DFT results

r²SCAN predicts that Ti_Sc (site 2 of 3) in Sc₅Ir₆Sn [#12] (1/10 substitution) has a density of states within about 0.4 eV of the Fermi energy of 0.289 states/eV per atom.
LDA predicts that YCu₂AlGa [#42] has a density of states within about 0.4 eV of the Fermi energy of 0.487 states/eV per atom.
OFR2 gives Fe3PdPt3Ni2 [Cm] a density of states within about 0.4 eV of the Fermi energy of 0.823 states/eV per atom, a spin polarization near E_F of -49.36 % and a maximum site-projected spin moment of 3.146 μ_B.
PBEsol gives Mn₄LiCo₇Si₄ [#38] (intermediate pair configuration) a density of states within about 0.4 eV of the Fermi energy of 0.375 states/eV per atom, a spin polarization near E_F of 74.17 %, a total magnetization of the cell of 36 μ_B, a maximum site-projected spin moment of 2.963 μ_B and a pairwise interaction energy ΔE_int (positive = repulsive) of -0.047 eV.
HSEsol gives IrRhCuSi [#216] a density of states within about 0.4 eV of the Fermi energy of 0.234 states/eV per atom.
r²SCAN predicts that Sc substituting for Co in delafossite PdCoO2 [R-3m] (1 in 7) has a density of states within about 0.4 eV of the Fermi energy of 0.189 states/eV per atom.
mBEEF predicts that Mn_Ru in RuCo₂Al₃ [#123] (1/4 substitution) (remark: doubtful) has a density of states within about 0.4 eV of the Fermi energy of 0.307 states/eV per atom, a spin polarization near E_F of -12.15 %, a total magnetization of the cell of 3.842 μ_B and a maximum site-projected spin moment of 3.244 μ_B.
AM05 predicts that Sc₅Pd₄Si₆ [#12] has a density of states within about 0.4 eV of the Fermi energy of 0.346 states/eV per atom.